{"formula": "Ti₆RuCu₅", "sg": "P4mm, no. 99", "case": "Ti_Ru×, simulation box of 48 atoms", "xc": "DFT-r2SCAN", "average outward breathing displacement of the defect's nearest neighbours [Å]": 0.035, "largest displacement of a host atom [Å]": 0.088}